Within r²SCAN, VWCr2 intermetallic in #216 is found to have a V 3d orbital occupancy per atom of 3.9, an E_F-referenced center of mass of the occupied V 3d partial DOS of -1.62 eV, a W 5d orbital occupancy per atom of 5.1, an E_F-referenced center of mass of the occupied W 5d partial DOS of -2.32 eV, a Cr 3d orbital occupancy per atom of 5.1 and an E_F-referenced center of mass of the occupied Cr 3d partial DOS of -1.94 eV.
Within r²SCAN+rVV10, CsTl2PaI8 in P2/m is found to have a Cs 5p orbital occupancy per atom of 6.0, an occupied Cs 5p band center relative to the valence band maximum of -7.88 eV, a Tl 6s orbital occupancy per atom of 2.0, an occupied Tl 6s band center relative to the valence band maximum of -4.14 eV, a Tl 6p orbital occupancy per atom of 1.0 and a Pa 6d orbital occupancy per atom of 2.8.
NpCd11 intermetallic in #221 was studied in r²SCAN, where its Np 6d orbital occupancy per atom equals 3.2, its E_F-referenced center of mass of the occupied Np 6d partial DOS equals -1.99 eV, its Np 5f orbital occupancy per atom equals 4.2, its E_F-referenced center of mass of the occupied Np 5f partial DOS equals -1.34 eV, its Cd 4d orbital occupancy per atom equals 10 and its E_F-referenced center of mass of the occupied Cd 4d partial DOS equals -9.31 eV.
cesium lead copper fluoride (Cs3Pb2CuF9) in #12 was studied in r²SCAN+U, where its Cu 3d orbital occupancy per atom equals 9.1, its occupied Cu 3d band center relative to the valence band maximum equals -3.15 eV, its F 2p orbital occupancy per atom equals 5.7 and its occupied F 2p band center relative to the valence band maximum equals -3.00 eV.